First-principles data

CoCuRh4O8 [F-43m, no. 216] by LDA (remark: doubtful: it includes the strain energy of another functional's geometry) → mixing energy relative to CuRh<sub>2</sub>O<sub>4</sub> and CoRh<sub>2</sub>O<sub>4</sub> in the Fd-3m structure -8.278 meV atom⁻¹